Simulation summary

SrAlH5 in P212121 | DD-RSH-CAM with spin-orbit coupling | calculated band gap: 5.59 eV
B3 beryllium selenide | evGW0 | calculated band gap: 4.37 eV [experiment: band gap = 4.0 eV]
Li2BiSbO6 in R3 | r²SCAN | density: 6.15 g/cm³ | energy above competing phases: 48 meV/atom | cohesive energy: 4.03 eV/atom
RbAuS in Cmcm, carriers: holes | PBEsol, with HSE06's band energies | hole mobility from full matrix elements, along the best axis: 11 cm²/(V s) | weighted hole mobility, the mobility times the density-of-states mass to the power 3/2: 10 cm²/(V s) | momentum relaxation time of holes: 4 fs | size of the Seebeck coefficient with 10¹⁸ holes per cm³, by that model: 530 μV/K | acoustic phonons' share of the holes' resistance, to the nearest 5%: 0.00 % | holes' density-of-states mass on HSE06's bands: 1.34 mₑ
SrIF5 in Cm, (11-1) surface | r²SCAN | surface energy: 0.33 J/m2
Al3O3N in P63/m | HSE06 | calculated band gap: 2.72 eV
La6Ag3ZnIn3Se16 in R3c | r²SCANh | volume: 27.1 Å³/atom
LiBO2 (lithium metaborate) in Pnma | r²SCAN | formation energy: -2.54 eV/atom [experiment: LiBO2 (P21/c): formation enthalpy = -246.7 kcal/mol, or -2.674 eV/atom (298 K)]